{"formula": "Mn₃NiGe₃", "sg": "Pnma, orthorhombic", "case": "(0 0 1) facet", "xc": "r2SCAN", "work function [eV]": 4.5}
{"formula": "Nb₃ReOs", "sg": "R3̄m, rhombohedral", "case": "(0001) facet", "xc": "r2SCAN", "work function [eV]": 3.4}
{"formula": "CaLaPd₆B", "sg": "F4̄3m, cubic", "case": "(1 1 0) facet", "xc": "r2SCAN", "work function [eV]": 3.9}
{"formula": "Th5Be4Ga2Ge2Si3", "sg": "P-6m2", "case": "(0001) surface", "xc": "r2SCAN", "work function [eV]": 4.4}
{"formula": "Y₂AcS₄", "sg": "Cmcm, orthorhombic", "case": "(0 2 3) facet", "xc": "PBEsol", "work function [eV]": 3.6}
{"formula": "Rh₂RuS₄", "sg": "C2/m, monoclinic", "case": "(1 0 0) facet", "xc": "r2SCAN+rVV10", "work function [eV]": 5.5}
{"formula": "ZrWC₂", "sg": "P6₃/mmc, hexagonal", "case": "(101̄3) facet", "xc": "r2SCAN", "work function [eV]": 3.4}
{"formula": "AgTi₂O₅", "sg": "Cmcm, orthorhombic", "case": "(0 1 0) facet", "xc": "r2SCAN", "work function [eV]": 7.3}
{"formula": "TaIrAu", "sg": "Pnma", "case": "(210) surface", "xc": "r2SCAN", "work function [eV]": 4.9}
{"formula": "CsIr₄Al₃Sb", "sg": "P4/nmm, tetragonal", "case": "(0 0 1) facet", "xc": "r2SCAN+rVV10", "work function [eV]": 1.9}
{"formula": "K3Cu2Au12", "sg": "Cmmm", "case": "(010) surface", "xc": "r2SCAN", "work function [eV]": 2.3}
{"formula": "Ni₇Ga", "sg": "Fm3̄m, cubic", "case": "(1 1 0) facet", "xc": "r2SCAN", "work function [eV]": 4.5}
{"formula": "Mo₂N", "sg": "P6₃/mmc, hexagonal", "case": "(0001) facet", "xc": "r2SCAN", "work function [eV]": 5.5, "experiment": "Mo2N (phase not stated): work function 5.33 eV"}
{"formula": "RuOs2Te6", "sg": "Pbca", "case": "(101) surface", "xc": "r2SCAN+rVV10", "work function [eV]": 4.8}
{"formula": "ScPt₂Zn", "sg": "Fm3̄m, cubic", "case": "(1 1 0) facet", "xc": "r2SCAN", "work function [eV]": 4.2}
{"formula": "Y₆Zr₃N₈F₂", "sg": "P1̄, triclinic", "case": "(0 0 1) facet", "xc": "r2SCAN+rVV10", "work function [eV]": 2.5}